SevenNet-l3i5 (machine-learned potential) run on cubic Mo [Im-3m, #229] finished: bulk modulus = 272 GPa [expt.: bulk modulus 261 GPa (293 K)]
MACE-MPA-0 (machine-learned potential) run on tetragonal Hf3CN2 [I4/mmm, #139] finished: bulk modulus = 291 GPa